First-principles data

Compound  Space group  Method  Result  observed
IrZnIn  Pnma  DFT (r2SCAN)  theoretical density 12.40 g cm⁻³; E_hull (compound itself excluded from the hull) 73 meV/atom; E_coh 3.88 eV atom⁻¹; D(EF) 0.37 per eV per atom  -
Sc2PdGe  P21/m  DFT (r2SCAN)  theoretical density 5.83 g cm⁻³; E_hull (compound itself excluded from the hull) 14 meV/atom; E_coh 4.93 eV atom⁻¹; D(EF) 0.17 per eV per atom  -
Sr2MoO5  Pnma  r2SCAN+rVV10  theoretical density 5.45 g cm⁻³; E_hull (compound itself excluded from the hull) 2 meV/atom; E_coh 5.90 eV atom⁻¹  -
Ce4Te3S4  C2  r2SCAN+rVV10  theoretical density 6.08 g cm⁻³; E_hull (compound itself excluded from the hull) 40 meV/atom; E_coh 5.36 eV atom⁻¹; D(EF) 0.17 per eV per atom  -
Zr3AlN  Cmcm  r2SCAN+rVV10  theoretical density 6.01 g cm⁻³; E_hull (compound itself excluded from the hull) -42 meV/atom; E_coh 6.42 eV atom⁻¹; D(EF) 0.51 per eV per atom  -
Cu2HgSnTeSe3  Cm  r2SCAN+rVV10  theoretical density 6.58 g cm⁻³; E_hull (compound itself excluded from the hull) 30 meV/atom; E_coh 3.16 eV atom⁻¹; D(EF) 0.02 per eV per atom  -
K2Nb3F9  C2/m  r2SCAN+rVV10  theoretical density 4.06 g cm⁻³; E_hull (compound itself excluded from the hull) 1 meV/atom; E_coh 5.17 eV atom⁻¹  -
Ga4GeSb2Se  I-42m  DFT (r2SCAN)  theoretical density 5.31 g cm⁻³; E_hull (compound itself excluded from the hull) 27 meV/atom; E_coh 3.12 eV atom⁻¹  -
PtCu2Zn  P4/mmm  DFT (r2SCAN)  theoretical density 12.50 g cm⁻³; E_hull (compound itself excluded from the hull) -17 meV/atom; E_coh 4.07 eV atom⁻¹; D(EF) 0.19 per eV per atom  -
Ti2InC  P63/mmc  DFT (r2SCAN)  theoretical density 6.15 g cm⁻³; E_hull (compound itself excluded from the hull) -43 meV/atom; E_coh 5.63 eV atom⁻¹; D(EF) 0.28 per eV per atom  density = 6.2 g/cm³ (theoretical density from lattice parameters)
WC-type hafnium monosulfide  P-6m2  r2SCAN+rVV10  theoretical density 10.30 g cm⁻³; E_coh 6.62 eV atom⁻¹; D(EF) 0.056 per eV per atom  -
ordered Hf0.5Zr0.5Tc  Fm-3m  DFT (r2SCAN)  theoretical density 11.12 g cm⁻³; E_hull (compound itself excluded from the hull) 0 meV/atom; E_coh 6.59 eV atom⁻¹; D(EF) 0.81 per eV per atom  -